compound  case  method  remark  Nb local moment for q = 0 (PAW sphere) [Bohr magnetons]  Nb local moment for q = -1 (PAW sphere) [Bohr magnetons]  Nb local moment for q = -2 (PAW sphere) [Bohr magnetons]
C-type Sc₂O₃  Nb substitutional on Sc (NbSc), Wyckoff 8a site, 6-fold coordinated by O, mean neighbour distance 2.12 Å  DFT (r2SCAN)  the spin is unsure  1.37  1.89  1.46